## clean Cu(111), ordered monolayer of the amine C8H19N (R-NH2 → RNH2*, R = octyl), areal density 4.55 nm⁻², 1-molecule supercell
BEEF-vdW on rev-vdW-DF2 geometries results
remark: not checked against measurements
ΔE$_{rxn}$ per molecule (vs uncoated surface + gas, negative if favourable): -0.80 eV
work function of the bare surface: 4.98 eV